compound, space group, system, method, remark, result
copper tungsten oxide (Cu2WO4), P-1, valence-band holes, HSE06+SOC, "The holes are so heavy that they may hop rather than move in bands, which the calculation assumes", Seebeck coefficient at 900 K and a carrier concentration of 1e+18 cm⁻³ 788 μV K⁻¹; Seebeck coefficient at 900 K and a carrier concentration of 1e+19 cm⁻³ 590 μV K⁻¹; Seebeck coefficient at 900 K and a carrier concentration of 1e+20 cm⁻³ 391 μV K⁻¹; Seebeck coefficient at 900 K and a carrier concentration of 1e+21 cm⁻³ 191 μV K⁻¹
GaCuSeS, Cc, -, r²SCAN+SOC, "The undoped crystal's own electrons and holes change the coefficient by 10 μV/K or more up to 10¹⁸ per cm³ at 900 K, and the second set's often at heavier doping and lower temperature too. Those values hang on the gap, and on giving electrons and holes the same relaxation time. r2SCAN usually makes a gap too narrow. HSE06 gives these bands a gap of 1.72 eV", Seebeck coefficient at zero doping and 600 K with 1/τ(E) ∝ DOS(E) -753 μV K⁻¹; Seebeck coefficient at zero doping and 900 K with 1/τ(E) ∝ DOS(E) -493 μV K⁻¹
rock-salt MgS, Fm-3m, -, DFT (r2SCAN), -, phonon-induced slope of Eg(T) at 300 K without thermal expansion -0.37 meV/K; fixed-lattice el-ph contribution to ΔEg(ZPR) -193 meV; electron-phonon renormalization of the band gap at 300 K (fixed lattice) -250 meV
Sr2CaB2O6, C2/m, -, DFT (r2SCAN), -, ε(0) 11.5
strontium arsenide (Sr3As4), Fdd2, -, r²SCAN and r²SCAN+rVV10, -, ε(0) 15.6
lanthanum palladium antimonide (LaPdSb2), P4/nmm, -, PBEsol+SOC, -, phonon cutoff energy 21 meV
Ca2SeS, P4/mmm, -, DFT (r2SCAN), -, per-axis rms displacement of Ca atoms from equilibrium at 0 K 0.052 Å; per-axis rms displacement of Se atoms from equilibrium at 0 K 0.042 Å; per-axis rms displacement of S atoms from equilibrium at 0 K 0.054 Å
Bi2GeO5, C2/c, -, DFT (r2SCAN), without LO-TO splitting, highest optical phonon frequency at Γ 786 cm⁻¹